DFT results

Q: What does rVV10 give for GePTe3 [R-3] (-1.5% biaxial strain in the (0001) plane)?
A: The E(ε) − E(0) is 2.919 meV/atom and the average in-plane stress (tensile positive) is -1.014 GPa.